Relaxed structures from a DFT study of interstitial N at the Si core of the basal 90° Shockley partial in SiC (P63mc)

They can include metastable forms and reference structures, such as a clean host or a free molecule. Learned potentials proposed many of the starting structures, and made any amorphous part.

The defect in the dipole's cell (C448NSi448, charge +3), relaxed in r2SCAN:
897
Lattice="19.5527 -20.1928 -1.5565 17.7566 20.1928 1.5522 0 0 12.3107" pbc="T T T"
C 8.889 -5.5 -0.065
C 17.569 -17.963 -0.008
Si 19.375 -17.339 -0.006
C 19.453 -15.449 -0.009
Si 15.951 -14.78 -0.013
Si 21.247 -14.824 -0.011
C 15.973 -12.898 -0.012
C 21.283 -12.922 -0.013
Si 14.214 -12.258 -0.013
Si 19.516 -12.286 -0.012
Si 24.854 -12.316 -0.021
C 14.207 -10.393 -0.014
C 19.521 -10.395 -0.012
C 24.865 -10.403 -0.016
Si 12.432 -9.779 -0.017
Si 17.745 -9.762 -0.012
Si 23.083 -9.763 -0.013
Si 28.434 -9.774 -0.018
C 12.413 -7.91 -0.021
C 17.721 -7.871 -0.011
C 23.074 -7.851 -0.011
C 28.442 -7.839 -0.013
Si 8.883 -7.346 -0.038
Si 14.172 -7.276 -0.014
Si 19.49 -7.242 -0.01
Si 24.853 -7.217 -0.011
Si 30.236 -7.225 -0.02
C 14.131 -5.402 -0.01
C 19.438 -5.351 -0.008
C 24.825 -5.3 -0.007
C 30.26 -5.298 -0.024
Si 10.644 -4.882 -0.021
Si 5.408 -4.81 -0.022
Si 15.874 -4.745 -0.007
Si 21.199 -4.712 -0.01
Si 26.61 -4.664 0.008
Si 32.08 -4.7 -0.013
C 10.652 -3.053 -0.01
C 5.488 -2.925 -0.019
C 15.775 -2.855 0
C 21.09 -2.813 -0.012
C 32.151 -2.781 -0.016
C 26.558 -2.725 0.05
Si 13.988 -2.252 0.002
Si 3.789 -2.238 0.011
Si 19.263 -2.2 -0.006
Si 24.649 -2.144 0.012
Si 30.369 -2.126 -0.025
C 13.787 -0.365 0.027
C 19.063 -0.314 -0.004
C 24.305 -0.256 -0.015
C 35.989 -0.302 0.008
C 4.051 -0.346 0.072
Si 5.933 0.243 0.123
Si 11.991 0.23 0.07
Si 9.406 0.205 1.201
C 8.071 -3.025 1.361
C 8.969 2.095 1.412
C 20.227 -17.98 1.535
C 22.119 -15.467 1.529
C 16.803 -15.43 1.528
Si 23.922 -14.854 1.521
Si 18.59 -14.804 1.528
C 13.329 -12.875 1.526
C 18.623 -12.911 1.527
C 23.954 -12.942 1.52
Si 16.861 -12.275 1.527
Si 22.18 -12.298 1.525
C 11.551 -10.404 1.523
C 16.861 -10.396 1.526
C 22.191 -10.397 1.526
C 27.54 -10.414 1.52
Si 9.774 -9.798 1.519
Si 15.087 -9.767 1.526
Si 20.409 -9.763 1.527
Si 25.76 -9.767 1.523
C 9.765 -7.938 1.508
C 15.064 -7.888 1.524
C 20.391 -7.863 1.529
C 25.761 -7.84 1.527
Si 11.53 -7.317 1.523
Si 16.825 -7.253 1.528
Si 22.165 -7.234 1.528
Si 27.547 -7.211 1.53
C 6.256 -5.454 1.514
C 11.509 -5.46 1.528
C 16.774 -5.369 1.531
C 22.119 -5.334 1.53
C 27.553 -5.277 1.539
Si 8.029 -4.873 1.455
Si 13.241 -4.782 1.528
Si 18.526 -4.726 1.531
Si 23.888 -4.694 1.531
Si 29.388 -4.696 1.53
C 2.884 -2.87 1.542
C 13.168 -2.893 1.541
C 18.415 -2.832 1.534
C 23.778 -2.789 1.534
C 29.45 -2.785 1.531
Si 6.372 -2.357 1.525
Si 11.395 -2.308 1.525
Si 16.608 -2.215 1.541
Si 21.93 -2.183 1.534
Si 33.102 -2.185 1.531
C 21.698 -0.295 1.533
C 33.305 -0.281 1.526
Si 19.886 0.329 1.539
Si 35.153 0.343 1.539
Si 24.925 0.488 1.529
Si 29.935 0.494 1.507
C 14.385 2.178 1.549
C 19.73 2.22 1.541
C 24.929 2.342 1.541
C 30.086 2.335 1.541
Si 5.184 2.795 1.544
Si 10.754 2.756 1.514
Si 16.154 2.822 1.545
Si 21.464 2.87 1.538
Si 31.884 2.926 1.534
C 5.248 4.696 1.535
C 10.69 4.659 1.53
C 16.071 4.712 1.541
C 21.401 4.749 1.541
C 26.669 4.844 1.547
C 31.926 4.794 1.54
Si 7.058 5.303 1.507
Si 12.471 5.313 1.538
Si 17.838 5.356 1.54
Si 23.144 5.411 1.542
Si 28.431 5.476 1.541
C 7.078 7.226 1.525
C 12.446 7.224 1.539
C 17.801 7.25 1.54
C 23.122 7.283 1.54
C 28.429 7.328 1.54
Si 10.656 7.846 1.536
Si 16.013 7.869 1.541
Si 21.341 7.891 1.54
Si 26.652 7.929 1.54
C 10.659 9.768 1.54
C 16.008 9.765 1.542
C 21.33 9.766 1.539
C 26.646 9.782 1.533
Si 14.231 10.398 1.543
Si 19.558 10.397 1.541
Si 24.867 10.39 1.536
C 14.251 12.309 1.546
C 19.572 12.288 1.543
C 24.866 12.254 1.532
Si 16.042 12.927 1.546
Si 21.348 12.901 1.54
C 21.388 14.782 1.542
Si 17.892 15.449 1.55
Si 27.632 -2.259 1.553
C 11.156 -0.419 1.592
C 28.034 -0.398 1.579
C 1.338 -0.317 1.554
C 16.396 -0.33 1.557
Si 3.153 0.303 1.569
Si 14.57 0.286 1.582
N 26.658 0.297 1.6
C 3.351 2.193 1.552
Si 26.664 3.006 1.553
C 16.092 14.825 1.55
C 17.996 17.348 1.558
Si 16.251 17.992 1.556
C 6.744 -0.522 1.758
C 8.276 -0.525 2.471
Si 8.807 -2.355 2.904
Si 8.882 -7.333 3.042
C 8.878 -5.476 3.018
Si 10.617 -4.826 3.048
Si 7.944 2.717 2.971
C 7.955 4.64 3.025
C 17.568 -17.963 3.068
Si 19.373 -17.338 3.071
C 19.451 -15.448 3.067
Si 15.955 -14.777 3.069
Si 21.245 -14.822 3.066
C 15.974 -12.898 3.066
C 21.282 -12.921 3.064
Si 14.212 -12.264 3.067
Si 19.514 -12.286 3.066
Si 24.856 -12.318 3.057
C 14.208 -10.399 3.065
C 19.521 -10.396 3.066
C 24.867 -10.404 3.062
Si 12.434 -9.784 3.061
Si 17.744 -9.763 3.066
Si 23.084 -9.764 3.065
Si 28.434 -9.774 3.062
C 12.419 -7.921 3.057
C 17.72 -7.873 3.067
C 23.075 -7.85 3.067
C 28.442 -7.839 3.071
Si 14.174 -7.277 3.061
Si 19.488 -7.243 3.068
Si 24.855 -7.217 3.067
Si 30.236 -7.228 3.074
C 14.134 -5.403 3.063
C 19.435 -5.352 3.07
C 24.828 -5.299 3.069
C 30.261 -5.303 3.084
Si 5.409 -4.816 3.063
Si 15.874 -4.743 3.07
Si 21.196 -4.715 3.07
Si 26.612 -4.656 3.074
Si 32.083 -4.707 3.074
C 5.493 -2.939 3.072
C 10.575 -2.934 3.055
C 15.772 -2.851 3.078
C 21.082 -2.818 3.072
C 32.155 -2.788 3.081
C 26.567 -2.702 3.066
Si 3.784 -2.248 3.08
Si 13.979 -2.245 3.085
Si 19.258 -2.2 3.075
Si 24.652 -2.151 3.058
Si 30.373 -2.162 3.081
C 13.701 -0.364 3.139
C 3.969 -0.35 3.111
C 19.05 -0.315 3.075
C 24.317 -0.262 3.073
C 35.989 -0.302 3.079
C 30.629 -0.238 3.058
Si 5.766 0.24 3.147
Si 0.506 0.322 3.095
Si 17.244 0.313 3.086
Si 22.487 0.356 3.086
Si 32.547 0.388 3.071
Si 27.497 0.637 3.138
C 6.068 2.13 3.067
C 11.664 2.12 3.085
C 17.074 2.205 3.081
C 22.358 2.245 3.082
C 32.692 2.264 3.081
C 27.563 2.429 3.108
Si 2.491 2.831 3.094
Si 13.454 2.782 3.089
Si 18.823 2.845 3.079
Si 24.068 2.938 3.09
Si 34.495 2.881 3.081
Si 29.299 3.027 3.082
C 13.38 4.68 3.079
C 18.745 4.73 3.078
C 24.037 4.797 3.088
C 29.309 4.857 3.083
Si 9.76 5.275 3.064
Si 15.158 5.334 3.081
Si 20.498 5.378 3.079
Si 25.782 5.454 3.089
Si 31.079 5.456 3.078
C 9.759 7.205 3.074
C 15.124 7.238 3.08
C 20.466 7.263 3.078
C 25.774 7.311 3.08
Si 7.979 7.854 3.068
Si 13.335 7.856 3.08
Si 18.683 7.88 3.079
Si 23.994 7.91 3.079
Si 29.314 7.934 3.079
C 13.334 9.765 3.081
C 18.674 9.766 3.08
C 23.985 9.771 3.075
Si 11.555 10.408 3.079
Si 16.899 10.398 3.081
Si 22.211 10.394 3.078
C 11.569 12.337 3.083
C 16.919 12.298 3.084
C 22.217 12.272 3.078
Si 13.367 12.944 3.083
Si 18.701 12.918 3.083
Si 23.99 12.873 3.071
C 18.751 14.809 3.086
C 13.406 14.855 3.086
Si 20.539 15.428 3.084
Si 15.221 15.464 3.088
C 15.312 17.371 3.092
Si 18.91 17.979 3.096
Si 11.82 0.221 3.187
Si 8.339 0.214 4.293
C 8.056 -3.005 4.495
C 8.796 2.081 4.502
C 20.228 -17.978 4.608
C 22.119 -15.465 4.603
C 16.804 -15.432 4.607
Si 23.922 -14.852 4.596
Si 18.591 -14.804 4.607
C 13.325 -12.883 4.605
C 18.623 -12.912 4.605
C 23.953 -12.941 4.596
Si 16.861 -12.276 4.606
Si 22.181 -12.297 4.602
C 11.552 -10.403 4.599
C 16.86 -10.396 4.605
C 22.191 -10.396 4.604
C 27.539 -10.415 4.598
Si 9.774 -9.799 4.593
Si 15.087 -9.766 4.603
Si 20.41 -9.762 4.605
Si 25.761 -9.765 4.602
C 9.766 -7.94 4.58
C 15.063 -7.887 4.602
C 20.393 -7.861 4.606
C 25.76 -7.837 4.606
Si 11.529 -7.315 4.587
Si 16.824 -7.253 4.605
Si 22.168 -7.231 4.606
Si 27.543 -7.2 4.61
C 6.256 -5.46 4.596
C 11.508 -5.454 4.58
C 16.772 -5.369 4.608
C 22.124 -5.33 4.609
C 27.535 -5.255 4.619
Si 8.02 -4.864 4.554
Si 13.248 -4.793 4.602
Si 18.525 -4.727 4.61
Si 23.897 -4.687 4.61
Si 29.341 -4.643 4.612
C 2.887 -2.865 4.621
C 13.182 -2.915 4.613
C 18.413 -2.833 4.614
C 23.804 -2.782 4.609
C 29.342 -2.661 4.613
Si 11.414 -2.361 4.625
Si 6.376 -2.297 4.608
Si 16.609 -2.216 4.617
Si 21.935 -2.184 4.611
Si 33.122 -2.187 4.613
Si 27.43 -2.096 4.637
C 1.353 -0.317 4.642
C 16.408 -0.33 4.625
C 21.67 -0.301 4.606
C 33.332 -0.282 4.609
Si 14.594 0.288 4.641
Si 19.872 0.328 4.615
Si 35.164 0.341 4.617
Si 25.088 0.416 4.606
Si 30.167 0.554 4.621
C 3.366 2.188 4.635
C 14.401 2.181 4.623
C 19.723 2.22 4.618
C 24.976 2.293 4.618
C 30.102 2.355 4.63
Si 10.685 2.683 4.598
Si 5.205 2.78 4.628
Si 16.161 2.825 4.621
Si 21.458 2.872 4.617
Si 31.906 2.946 4.627
C 10.656 4.618 4.609
C 5.256 4.686 4.615
C 16.075 4.714 4.618
C 21.398 4.752 4.617
C 26.671 4.841 4.631
C 31.929 4.803 4.621
Si 7.066 5.29 4.587
Si 12.454 5.293 4.615
Si 17.84 5.358 4.618
Si 23.139 5.421 4.619
Si 28.432 5.467 4.629
C 7.081 7.218 4.603
C 12.438 7.214 4.616
C 17.802 7.252 4.618
C 23.119 7.29 4.617
C 28.43 7.323 4.619
Si 10.654 7.847 4.613
Si 16.015 7.869 4.618
Si 21.339 7.894 4.617
Si 26.653 7.926 4.618
C 10.659 9.768 4.617
C 16.009 9.765 4.619
C 21.329 9.768 4.617
C 26.645 9.778 4.61
Si 14.231 10.4 4.619
Si 19.557 10.398 4.619
Si 24.868 10.391 4.613
C 14.251 12.311 4.621
C 19.571 12.287 4.621
C 24.868 12.258 4.609
Si 16.042 12.928 4.622
Si 21.347 12.9 4.618
C 16.092 14.827 4.625
C 21.387 14.78 4.62
Si 17.892 15.45 4.626
C 17.996 17.351 4.633
Si 16.25 17.992 4.631
C 6.592 -0.402 4.688
C 27.068 -0.203 4.694
Si 3.18 0.298 4.668
Si 26.676 3.001 4.673
C 11.025 -0.532 4.835
C 9.483 -0.553 5.512
Si 8.974 -2.384 5.969
C 17.58 -17.964 6.144
Si 19.379 -17.338 6.148
C 19.456 -15.448 6.145
Si 15.948 -14.785 6.146
Si 21.248 -14.823 6.144
C 15.972 -12.901 6.144
C 21.284 -12.921 6.142
Si 14.212 -12.262 6.142
Si 19.516 -12.285 6.143
Si 24.854 -12.316 6.135
C 14.206 -10.395 6.14
C 19.521 -10.395 6.143
C 24.866 -10.402 6.14
Si 12.432 -9.779 6.138
Si 17.745 -9.762 6.143
Si 23.085 -9.761 6.142
Si 28.434 -9.773 6.138
C 12.413 -7.91 6.134
C 17.721 -7.871 6.144
C 23.078 -7.846 6.145
C 28.443 -7.838 6.143
Si 8.883 -7.346 6.117
Si 14.172 -7.275 6.141
Si 19.489 -7.242 6.145
Si 24.859 -7.209 6.146
Si 30.237 -7.224 6.139
C 8.889 -5.5 6.09
C 14.131 -5.401 6.145
C 19.436 -5.352 6.148
C 30.262 -5.298 6.137
Si 10.644 -4.882 6.135
Si 5.408 -4.81 6.133
Si 15.874 -4.745 6.149
Si 21.198 -4.714 6.148
Si 32.087 -4.708 6.146
C 10.653 -3.053 6.146
C 5.488 -2.925 6.136
C 32.166 -2.794 6.145
Si 30.386 -2.157 6.141
C 24.273 -0.268 6.105
C 30.672 -0.25 6.138
Si 22.492 0.354 6.13
C 11.691 2.121 6.141
C 22.358 2.245 6.147
Si 7.955 2.721 6.09
C 7.959 4.643 6.125
C 24.035 4.804 6.15
Si 9.761 5.278 6.144
Si 7.979 7.855 6.145
C 24.834 -5.288 6.151
Si 26.621 -4.628 6.174
C 15.775 -2.855 6.157
C 21.085 -2.816 6.15
C 26.581 -2.663 6.213
Si 13.988 -2.251 6.158
Si 3.789 -2.238 6.166
Si 19.259 -2.2 6.154
Si 24.65 -2.135 6.162
C 13.787 -0.365 6.183
C 4.05 -0.346 6.227
C 19.051 -0.314 6.162
C 35.998 -0.303 6.152
Si 11.991 0.23 6.226
Si 0.5 0.324 6.168
Si 17.235 0.312 6.17
Si 32.557 0.38 6.158
C 6.098 2.14 6.184
C 17.071 2.204 6.163
C 32.698 2.259 6.16
C 27.521 2.376 6.213
Si 2.489 2.834 6.167
Si 13.466 2.794 6.153
Si 18.823 2.844 6.159
Si 24.065 2.945 6.153
Si 34.497 2.879 6.163
Si 29.263 2.972 6.2
C 13.384 4.687 6.155
C 18.745 4.729 6.158
C 29.299 4.827 6.165
Si 15.161 5.337 6.155
Si 20.499 5.377 6.157
Si 31.069 5.441 6.165
Si 25.782 5.458 6.169
C 9.76 7.207 6.151
C 15.126 7.239 6.156
C 20.466 7.263 6.157
C 25.773 7.315 6.158
Si 13.336 7.855 6.154
Si 18.683 7.88 6.157
Si 23.993 7.911 6.156
Si 29.315 7.935 6.156
C 13.336 9.763 6.156
C 18.673 9.766 6.158
C 23.985 9.772 6.153
Si 11.557 10.404 6.157
Si 16.899 10.398 6.159
Si 22.211 10.394 6.155
C 11.575 12.326 6.162
C 16.918 12.298 6.161
C 22.217 12.271 6.156
Si 13.37 12.939 6.162
Si 18.701 12.918 6.16
Si 23.991 12.87 6.15
C 13.415 14.848 6.165
C 18.751 14.81 6.163
Si 20.54 15.43 6.162
Si 15.226 15.461 6.166
C 15.324 17.367 6.17
Si 18.912 17.979 6.175
Si 5.933 0.243 6.279
Si 27.206 0.569 6.493
Si 9.405 0.205 7.356
C 8.07 -3.025 7.516
Si 8.029 -4.873 7.611
Si 25.099 0.537 7.558
C 8.969 2.095 7.568
C 20.23 -17.98 7.691
C 22.12 -15.467 7.684
C 16.81 -15.429 7.682
Si 23.923 -14.853 7.677
Si 18.593 -14.803 7.682
C 13.329 -12.873 7.681
C 18.625 -12.91 7.681
C 23.954 -12.941 7.676
Si 16.863 -12.273 7.681
Si 22.181 -12.297 7.68
C 11.551 -10.401 7.677
C 16.861 -10.394 7.68
C 22.192 -10.396 7.681
C 27.54 -10.414 7.676
Si 9.773 -9.796 7.674
Si 15.088 -9.767 7.679
Si 20.41 -9.762 7.682
Si 25.761 -9.764 7.679
C 9.765 -7.937 7.663
C 15.064 -7.888 7.679
C 20.393 -7.862 7.684
C 25.763 -7.836 7.683
Si 11.53 -7.317 7.678
Si 16.825 -7.253 7.683
Si 22.167 -7.231 7.684
Si 27.549 -7.202 7.684
C 6.255 -5.453 7.669
C 11.509 -5.459 7.683
C 16.773 -5.369 7.687
C 22.122 -5.332 7.686
C 27.557 -5.269 7.691
Si 13.241 -4.782 7.684
Si 18.525 -4.727 7.688
Si 23.891 -4.685 7.687
Si 29.384 -4.674 7.689
C 2.884 -2.87 7.697
C 13.168 -2.893 7.697
C 18.414 -2.833 7.693
C 23.786 -2.783 7.688
C 29.455 -2.764 7.693
Si 6.371 -2.357 7.681
Si 11.395 -2.308 7.681
Si 16.608 -2.216 7.698
Si 21.939 -2.182 7.688
Si 33.123 -2.188 7.691
Si 27.664 -2.105 7.74
C 11.155 -0.42 7.747
C 1.337 -0.317 7.708
C 16.395 -0.33 7.718
C 21.712 -0.295 7.685
C 33.365 -0.287 7.68
Si 3.152 0.303 7.724
Si 14.569 0.286 7.74
Si 19.895 0.33 7.695
Si 35.176 0.339 7.691
Si 29.947 0.405 7.712
C 3.351 2.194 7.707
C 14.385 2.178 7.705
C 19.733 2.22 7.695
C 30.094 2.291 7.712
C 24.924 2.383 7.697
Si 5.184 2.795 7.699
Si 10.754 2.756 7.67
Si 16.154 2.822 7.701
Si 21.469 2.869 7.692
Si 31.872 2.909 7.707
Si 26.659 3.016 7.739
C 5.249 4.696 7.69
C 10.689 4.659 7.685
C 16.071 4.712 7.697
C 21.402 4.749 7.695
C 31.925 4.785 7.698
C 26.669 4.859 7.716
Si 7.058 5.304 7.663
Si 12.471 5.313 7.693
Si 17.838 5.357 7.696
Si 23.145 5.412 7.699
Si 28.428 5.478 7.699
C 7.078 7.226 7.681
C 12.446 7.225 7.694
C 17.801 7.251 7.696
C 23.122 7.285 7.696
C 28.429 7.332 7.693
Si 10.656 7.847 7.692
Si 16.014 7.869 7.696
Si 21.341 7.892 7.695
Si 26.652 7.93 7.695
C 10.659 9.768 7.696
C 16.009 9.765 7.697
C 21.33 9.766 7.695
C 26.645 9.783 7.688
Si 14.231 10.397 7.697
Si 19.558 10.398 7.696
Si 24.867 10.391 7.691
C 14.251 12.308 7.7
C 19.572 12.288 7.698
C 24.866 12.254 7.688
Si 16.042 12.926 7.701
Si 21.347 12.901 7.695
C 16.093 14.824 7.704
C 21.388 14.782 7.697
Si 17.893 15.448 7.704
C 17.999 17.347 7.711
Si 16.255 17.991 7.71
C 6.742 -0.522 7.913
C 28.178 -0.235 7.853
C 8.275 -0.525 8.626
Si 8.807 -2.355 9.06
Si 7.943 2.717 9.126
C 17.575 -17.963 9.224
Si 19.374 -17.337 9.226
C 19.453 -15.447 9.223
Si 15.962 -14.769 9.22
Si 21.246 -14.822 9.221
C 15.981 -12.891 9.221
C 21.283 -12.921 9.219
Si 14.217 -12.26 9.219
Si 19.515 -12.285 9.221
Si 24.856 -12.318 9.212
C 14.209 -10.395 9.219
C 19.521 -10.395 9.221
C 24.867 -10.403 9.217
Si 12.434 -9.783 9.216
Si 17.744 -9.762 9.221
Si 23.085 -9.762 9.22
Si 28.434 -9.772 9.216
C 12.419 -7.92 9.212
C 17.721 -7.871 9.222
C 23.077 -7.848 9.222
C 28.443 -7.838 9.223
Si 8.882 -7.333 9.198
Si 14.174 -7.277 9.217
Si 19.489 -7.242 9.223
Si 24.858 -7.211 9.221
Si 30.236 -7.221 9.228
C 8.878 -5.476 9.173
C 14.134 -5.403 9.218
C 19.437 -5.352 9.226
C 24.833 -5.293 9.222
C 30.262 -5.294 9.238
Si 5.409 -4.816 9.219
Si 10.617 -4.826 9.203
Si 15.873 -4.744 9.226
Si 21.199 -4.713 9.225
Si 32.089 -4.707 9.23
Si 26.62 -4.64 9.218
C 5.493 -2.939 9.228
C 10.574 -2.934 9.211
C 15.771 -2.852 9.234
C 21.088 -2.816 9.227
C 32.178 -2.803 9.238
C 26.577 -2.695 9.21
Si 3.783 -2.247 9.236
Si 13.978 -2.245 9.241
Si 19.264 -2.201 9.23
Si 24.685 -2.129 9.196
Si 30.415 -2.125 9.232
C 19.063 -0.315 9.232
C 35.996 -0.303 9.241
C 24.428 -0.238 9.156
C 30.817 -0.248 9.198
Si 17.25 0.313 9.243
Si 22.558 0.363 9.202
Si 32.571 0.367 9.226
C 6.067 2.13 9.223
C 11.664 2.12 9.241
C 17.077 2.205 9.237
C 22.364 2.246 9.234
C 32.718 2.258 9.233
Si 2.492 2.831 9.249
Si 13.454 2.782 9.244
Si 18.827 2.845 9.233
Si 24.07 2.938 9.245
Si 34.499 2.879 9.234
Si 29.29 3.022 9.238
C 7.955 4.64 9.181
C 13.38 4.681 9.235
C 18.746 4.73 9.234
C 24.037 4.803 9.247
C 29.306 4.862 9.231
Si 9.76 5.275 9.219
Si 15.158 5.334 9.236
Si 20.5 5.377 9.234
Si 25.779 5.466 9.246
Si 31.08 5.454 9.235
C 9.759 7.205 9.229
C 15.125 7.238 9.235
C 20.467 7.262 9.234
C 25.772 7.321 9.237
Si 7.979 7.855 9.223
Si 13.335 7.856 9.235
Si 18.683 7.879 9.234
Si 23.992 7.913 9.235
Si 29.316 7.937 9.232
C 13.334 9.765 9.237
C 18.674 9.765 9.235
C 23.984 9.774 9.231
Si 11.555 10.409 9.235
Si 16.9 10.398 9.236
Si 22.21 10.395 9.233
C 11.57 12.338 9.239
C 16.919 12.298 9.239
C 22.217 12.273 9.234
Si 13.369 12.941 9.24
Si 18.701 12.918 9.238
Si 23.99 12.873 9.226
C 13.412 14.848 9.242
C 18.752 14.808 9.242
Si 20.539 15.428 9.239
Si 15.226 15.46 9.244
C 15.326 17.363 9.247
C 13.7 -0.364 9.296
C 3.967 -0.35 9.267
Si 5.765 0.24 9.302
Si 11.82 0.221 9.343
Si 0.507 0.322 9.254
C 27.538 2.386 9.272
Si 18.91 17.978 9.251
Si 27.872 0.578 9.53
Si 8.339 0.214 10.448
Si 29.976 0.564 10.638
Si 9.774 -9.797 10.749
C 9.766 -7.939 10.736
Si 11.529 -7.314 10.742
C 11.507 -5.454 10.736
Si 8.02 -4.864 10.71
C 8.056 -3.004 10.65
C 21.726 -0.295 10.744
C 8.796 2.081 10.657
Si 7.065 5.29 10.742
C 20.225 -17.978 10.766
Si 22.04 -17.359 10.768
C 22.118 -15.465 10.759
C 16.807 -15.43 10.761
Si 23.922 -14.852 10.752
Si 18.591 -14.804 10.762
C 13.33 -12.872 10.76
C 18.625 -12.911 10.761
C 23.953 -12.941 10.751
Si 16.863 -12.272 10.76
Si 22.18 -12.298 10.757
C 11.551 -10.402 10.756
C 16.861 -10.393 10.761
C 22.191 -10.397 10.758
C 27.539 -10.415 10.752
Si 15.088 -9.765 10.758
Si 20.41 -9.762 10.76
Si 25.761 -9.765 10.756
C 15.063 -7.886 10.758
C 20.394 -7.86 10.761
C 25.76 -7.837 10.76
Si 16.825 -7.252 10.761
Si 22.169 -7.229 10.761
Si 27.544 -7.201 10.761
C 6.256 -5.46 10.751
C 16.773 -5.369 10.764
C 22.127 -5.327 10.763
C 27.535 -5.259 10.767
Si 13.248 -4.793 10.758
Si 18.525 -4.727 10.765
Si 23.901 -4.681 10.759
Si 29.339 -4.63 10.761
C 2.886 -2.864 10.778
C 13.182 -2.915 10.768
C 18.415 -2.833 10.768
C 23.818 -2.767 10.755
C 29.333 -2.634 10.761
Si 11.414 -2.361 10.781
Si 6.375 -2.297 10.764
Si 16.61 -2.216 10.772
Si 21.951 -2.181 10.759
Si 33.128 -2.18 10.768
Si 27.393 -2.111 10.797
C 6.591 -0.402 10.843
C 1.35 -0.317 10.803
C 16.411 -0.331 10.779
C 33.351 -0.282 10.778
Si 3.179 0.298 10.826
Si 14.595 0.288 10.795
Si 19.899 0.329 10.762
Si 35.162 0.341 10.781
Si 25.108 0.406 10.753
C 3.365 2.188 10.792
C 14.402 2.181 10.778
C 19.729 2.219 10.772
C 24.975 2.294 10.78
C 30.159 2.407 10.764
Si 10.684 2.683 10.753
Si 5.204 2.781 10.784
Si 16.163 2.825 10.775
Si 21.463 2.869 10.769
Si 26.671 3.012 10.774
Si 31.913 2.956 10.766
C 10.656 4.618 10.765
C 5.256 4.686 10.77
C 16.076 4.714 10.773
C 21.399 4.75 10.773
C 31.948 4.819 10.772
C 26.67 4.852 10.786
Si 12.453 5.293 10.77
Si 17.841 5.358 10.773
Si 23.14 5.421 10.775
Si 28.432 5.478 10.772
C 7.08 7.218 10.758
C 12.438 7.214 10.772
C 17.803 7.251 10.773
C 23.119 7.29 10.774
C 28.429 7.332 10.772
Si 10.654 7.847 10.768
Si 16.015 7.869 10.773
Si 21.339 7.894 10.773
Si 26.652 7.931 10.773
C 10.659 9.768 10.772
C 16.009 9.765 10.775
C 21.329 9.768 10.772
C 26.645 9.783 10.766
Si 14.232 10.399 10.775
Si 19.557 10.398 10.774
Si 24.867 10.393 10.768
C 14.252 12.31 10.778
C 19.571 12.287 10.776
C 24.867 12.259 10.764
Si 16.042 12.926 10.778
Si 21.346 12.9 10.774
C 16.094 14.824 10.782
C 21.387 14.78 10.776
Si 17.893 15.449 10.782
C 18 17.349 10.79
Si 16.255 17.991 10.789
C 26.88 -0.251 10.87
C 11.025 -0.532 10.991
C 9.482 -0.553 11.667
Si 8.973 -2.384 12.125
Si 7.954 2.721 12.245
C 30.618 -0.209 12.266
Si 0.496 0.324 12.33
Si 17.24 0.312 12.32
Si 22.499 0.356 12.294
Si 32.5 0.384 12.286
Si 27.482 0.613 12.345
C 6.098 2.14 12.339
C 11.691 2.121 12.296
C 17.073 2.204 12.317
C 22.357 2.245 12.307
C 32.7 2.264 12.311
C 27.571 2.411 12.321
Si 13.466 2.794 12.307
Si 18.824 2.843 12.313
Si 24.067 2.938 12.3
Si 34.493 2.878 12.313
Si 29.316 3.026 12.292
C 7.958 4.643 12.28
C 13.385 4.687 12.31
C 18.745 4.728 12.312
C 24.036 4.799 12.309
C 29.31 4.861 12.313
Si 9.761 5.278 12.299
Si 15.161 5.337 12.31
Si 20.499 5.376 12.312
Si 25.779 5.461 12.317
Si 31.083 5.458 12.308
C 9.76 7.207 12.306
C 15.126 7.239 12.312
C 20.466 7.262 12.312
C 25.773 7.317 12.314
Si 7.979 7.855 12.3
Si 13.336 7.855 12.31
Si 18.683 7.879 12.313
Si 23.993 7.912 12.312
Si 29.316 7.936 12.311
C 13.336 9.763 12.312
C 18.674 9.765 12.313
C 23.985 9.773 12.308
Si 11.557 10.404 12.312
Si 16.899 10.398 12.314
Si 22.21 10.394 12.311
C 11.575 12.326 12.316
C 16.918 12.298 12.317
C 22.217 12.271 12.311
Si 13.371 12.94 12.318
Si 18.701 12.918 12.316
Si 23.991 12.87 12.306
C 13.415 14.847 12.323
C 18.751 14.81 12.32
Si 20.539 15.431 12.318
Si 15.226 15.461 12.322
C 15.328 17.364 12.328
Si 18.911 17.979 12.333
